Calculated properties

[DD-PBE0 on HSE06 geometries] beta-Si3N4, Pd at the Si position, charge -1, spin 3/2, about Cs symmetry, nucleus: N with 2 Si at 1.66 to 1.67 Å and 1 Pd at 2.01 Å, 2.01 Å from the atom with the most spin, mean of 2 alike (remark: the ground state is unsure): isotropic ¹⁴N hyperfine coupling a = 10.5 MHz, axial ¹⁴N hyperfine coupling b (A∥ = a + 2b) = 3.18 MHz, quadrupole coupling eQVzz/h of ¹⁴N = -2.17 MHz, net spin on the atom (in its Voronoi cell) = 0.251 electrons
[harmonic transition-state theory on r²SCAN+rVV10//rev-vdW-DF2] the reaction Si3H8* → SiH3SiH2SiH2* + H* on Ni-terminated δ-Ni2Si(100) (axes b < a < c) precovered with 5.7 Cl per nm², 1.05 nm² cell (remark: the same calculation in rev-vdW-DF2 missed its lab check on clean surfaces' barriers): log10 of the reaction probability per collision from the gas (300 °C, if the layer doesn't block it) = 0.0
[HSE06 hybrid DFT] cubic MgO (Fm-3m, No. 225), vacancy–N defect pair (V(Mg)–N(O)), charge state -1, spin S = 1, roughly C2v local symmetry (remark: such values missed their lab check; not corrected for spin contamination; values under 150 MHz may be the supercell's): zero-field splitting D (spin-spin part only) = 41940 MHz, size of the zero-field splitting E (spin-spin part only) = 90 MHz
[PBE0-D3(BJ)//ωB97X-D3(BJ)] pre-reaction complex of the gas-phase insertion Nb(CH3)3Cl2 + SiF2 → Nb(SiClF2)(CH3)3Cl, singlet state (remark: not checked against measurements): enthalpy at 298 K relative to the separated reactants = -20.6 kJ/mol
[r²SCAN+rVV10] anatase TiO2(001) with a terminal hydroxyl coverage of 4.7 OH/nm², reaction O-H* + AlMe2(OiPr) → O-AlMe(OiPr)* + CH4 (first ligand exchange), periodic surface cell, 1.28 nm² (remark: not checked against measurements): adsorption energy before reaction (negative if bound) = -2.35 eV, reaction energy (from the separated reactants to the separated products) = -3.06 eV, reaction energy (from the separated reactants to the separated products, at the best site found) = -3.57 eV, reaction energy (from the separated reactants to the adsorbed products, before desorption) = -3.24 eV, desorption energy of the gaseous product = 0.17 eV
[r²SCAN+rVV10] lone Zr ad-atom on Ta(110) (remark: this method missed its lab check on barriers): hopping diffusion barrier in the easiest direction = 0.223 eV
[HSE06 ΔSCF on r²SCAN geometries] A-La2O3, Si–Ge defect pair (Si(La)–Ge(La)), charge 0, atom: Si with 4 O at 1.64 to 1.67 Å, part of the defect (remark: such values missed their lab check; the frozen core may make Si's shifts 10 to 20% too large): core-level Si 2p binding-energy shift (relative to Si on La's site at charge +1) = -0.37 eV
[DD-r²SCAN] monoclinic ZrO2, Au at the Zr position, overall spin moment 1 μB when the defect charge is -4, 0 μB when it is -5 (remark: it has rearranged away from the named sites; one charge is never the lowest (negative U); an unsure charge correction; such values missed their lab check): relaxation energy (charge -4, from the geometry of charge -5) = 1.18 eV, Huang Rhys factor (charge -4, from the geometry of charge -5) = 53, effective phonon energy (charge -4, along the -4/-5 configuration coordinate) = 18 meV, relaxation energy (charge -5, from the geometry of charge -4) = 1.47 eV, Huang Rhys factor (charge -5, from the geometry of charge -4) = 57, effective phonon energy (charge -5, along the -4/-5 configuration coordinate) = 22 meV
[harmonic transition-state theory on RPBE//rev-vdW-DF2] reaction Ru(acac)3* → Ru(CH3C(O)CHC(CH2)O)(acac)2* + H* on Ru(0001) precovered with 5.7 CO per nm², 1.59 nm² cell, acac: acetylacetonate (remark: may be too fast, as any rise to the separated fragments isn't counted; the reactant is unbound in this method, so this means little): log10 of the forward rate constant in s⁻¹ (200 °C) = 9.9, log10 of the forward rate constant in s⁻¹ (300 °C) = 10.5, log10 of the forward rate constant in s⁻¹ (400 °C) = 10.9
[r2SCAN meta-GGA] amorphous In-Zn-O with In:Zn = 1:3, O atom (bonded to 3 In and 1 Zn; 3.12 Å from the defect) at an O vacancy (charge +2; the missing O was bonded to 2 In and 2 Zn; nearest metals In at 2.4 Å, In at 2.5 Å, Zn at 2.5 Å, Zn at 2.9 Å and Zn at 2.9 Å) (remark: such values missed their lab check; a learned potential made the glass): quadrupole coupling C_Q of ¹⁷O = -4.75 MHz, field-gradient asymmetry η = 0.88
[r2SCAN meta-GGA] amorphous In-Ga-Zn oxide (In:Ga:Zn = 2:3:1), O atom (neighbours Ga at 1.84 Å (which has 4 O), Ga at 2.06 Å (5 O), In at 2.08 Å (4 O)), defect-free, quenched sample 7 (remark: not checked against measurements; a learned potential made the glass): initial-state O 1s binding-energy shift (relative to its element's mean in the defect-free film) = -0.14 eV
[r²SCAN+rVV10] non-polar orthorhombic (Pbcn) HfO2 with Ca on 3.12% of the cation sites and Nb on 6.25% of the cation sites, stress-free, one quasi-random Hf29Nb2CaO64 cell: effective coordination number of Nb = 5.5, mean bond length of Nb = 1.985 Å, effective coordination number of Hf = 5.8, mean bond length of Hf = 2.078 Å, effective coordination number of Ca = 5.9, mean bond length of Ca = 2.258 Å
[HSE06 on r²SCAN geometries] amorphous Ga-Zn oxide (Ga:Zn = 1:2), O atom (bonded to 4 Zn; 2.66 Å from the defect) at interstitial H (charge -1; as H on metal; nearest metals Zn at 1.6 Å, Zn at 1.7 Å, Zn at 2.3 Å, Zn at 2.5 Å and Ga at 2.9 Å) (remark: such values missed their lab check; a learned potential made the glass; usually not the lowest form at this charge): quadrupole coupling C_Q of ¹⁷O = 3.31 MHz
[PBEsol ΔSCF on HSE06 geometries] amorphous Al2O3 film on amorphous InGaZn4O7, O atom (bonded to 2 Al at 1.78 to 1.92 Å and 2 Zn at 2.02 to 2.15 Å; 2.7 Å from the defect's centre; 0.2 Å into the amorphous Al2O3 from the interface) at an O vacancy with added F (charge +1; 2.1 Å into the amorphous Al2O3 from the interface) in a stack (remark: atoms' shifts narrowly missed their lab check; one small model of the interface): core-level O 1s binding-energy shift (relative to the same atom without the defect) = 0.49 eV, initial-state part of the O 1s shift (relative to the same atom without the defect) = 0.47 eV, final-state (screening) part of the O 1s shift (relative to the same atom without the defect) = 0.02 eV
[RPBE on rescaled r²SCAN geometries] cubic AuAl2 (Fm-3m, No. 225), free-standing (100) slab, 1.1 nm thick,, 7-layer slab, Al-terminated on both sides (remark: this method missed its lab check on elements' work functions): work function = 4.29 eV
[ωB97M-V/C-PCM//B3LYP-D4] cleavage of SiH(NH2)2-H at its Si-H bond by the HF2⁻ anion in water, a cluster model of hydrogen-rich nitride or polysilazane, associative attack at 1 molar etchant, with 3 more water molecules included explicitly (remark: this method missed its lab check; probably overstates the barrier, as another protonated group would leave first): Gibbs energy barrier at 25 °C (largest rise from the reactants or any minimum reached first) = 89.7 kJ/mol, log10 of the Eyring rate per bond in s⁻¹ (25 °C, 1 mol/L of etchant) = -2.9
[PBEsol on r²SCAN geometries] Ti (P63/mmc), Ru migration by the interstitial mechanism (remark: not checked against measurements; activation energies built on it missed their lab check): migration barrier (along [001]) = 0.29 eV, migration barrier (in all three dimensions) = 0.37 eV
[DFT-LDA] antipolar orthorhombic Pbca ZrO2 with a lanthanum cation fraction of 12.5% and a compensating oxygen-vacancy concentration of 3.12% of O sites, Zr28La4O62 SQS supercell, one configuration, matched to the polar phase's (001) plane at +2% biaxial strain, own lowest-energy orientation (remark: not checked against measurements; the polar phase is strongly distorted): energy relative to the polar Pca21 film = -6.0 meV per formula unit
[HSE06 ΔSCF on r²SCAN+rVV10 geometries] clean GaAs(110), surface Ga atom (bonded to 3 As, and to O of the adsorbate; 0.4 Å below the adsorbate-free surface's top heavy atom) beside intact adsorbed RuO4, coverage 0.74 × 10¹⁴ cm⁻² (remark: its lab check passed, but had no case like this; partly dissociated, with a bond stretched by over 18%; its calibration, in a metal, may not carry over; a bond of the surface opens): core-level Ga 2p3/2 binding energy (from the vacuum level of the adsorbate-free surface, calibrated to one measured line) = 1121.43 eV
[G0W0@ωB97X-D3(BJ)//ωB97X-D3(BJ)] gaseous RhCp(py), name: (cyclopentadienyl)(pyridine)rhodium (remark: not checked against measurements): binding energy of occupied level 1 (counted from the highest, with levels of like energy grouped) = 7.3 eV, binding energy of occupied level 2 (counted from the highest, with levels of like energy grouped) = 8.6 eV, binding energy of occupied level 3 (counted from the highest, with levels of like energy grouped) = 8.6 eV, binding energy of occupied level 4 (counted from the highest, with levels of like energy grouped) = 8.6 eV, binding energy of occupied level 5 (counted from the highest, with levels of like energy grouped) = 8.9 eV, binding energy of occupied level 6 (counted from the highest, with levels of like energy grouped) = 9.8 eV
[HSE06 ΔSCF on r²SCAN+rVV10 geometries] SiO2 (amorphous, 4.1 surface OH per nm²), C atom (in C7H8OSi; bonded to 3 H and O) of the adsorbed product of the step O-H* + O-SiPh(OMe)2* → (O)2SiPh(OMe)* + MeOH (earlier: SiPh(OMe)3 binds at O-H and loses OMe as MeOH), coverage 0.69 × 10¹⁴ cm⁻² (remark: not checked against measurements; one small patch, and a learned potential made the glass; the surface is metastable, as it has a lower form; the product may have lower forms): core-level C 1s binding-energy shift (relative to C bonded to 3 H and O in gaseous SiPh(OMe)3) = 0.19 eV
[HSE06 hybrid DFT] substitutional gallium (Ga_Si) near the interface in an amorphous SiO2-on-InGaZnO4 stack, both layers amorphous, site in the amorphous SiO2 film, 1.3 Å off interface 1, CN = 4 (O) (remark: one site in one model; a metastable level; this method missed its lab check): transition level above valence band of amorphous InGaZnO4 (0/-1) = 0.65 eV, transition level below conduction band of amorphous InGaZnO4 (0/-1) = 1.97 eV, transition level above valence band of amorphous SiO2 (0/-1) = 1.12 eV, transition level below conduction band of amorphous SiO2 (0/-1) = 6.36 eV
[HSE06 hybrid DFT] cubic MgZn7Se8 (F-43m, No. 216), C at the Zn position, ordered alloy, site 24g, 4 × Se at ⟨d⟩ = 2.46 Å, μ_i = μ_i(elemental) for every species (remark: not checked against measurements): formation energy with Fermi level in mid gap = 6.76 eV, most stable charge with Fermi level in mid gap = 1 e, formation energy with Fermi level at valence band top (charge +2) = 4.65 eV, formation energy with Fermi level at valence band top (charge +1) = 5.51 eV, formation energy with Fermi level at valence band top (charge 0) = 7.07 eV, formation energy with Fermi level at valence band top (charge -1) = 8.92 eV
[r²SCAN+rVV10] HBr-dosed m-WO3(001), initially clean, at an uptake of 5.5 HBr nm⁻², 1.08 nm^2 surface supercell: mean Bader charge (added Br bonded to 1 W) = -0.48 e, mean Br-W bond length (added Br bonded to 1 W) = 2.596 Å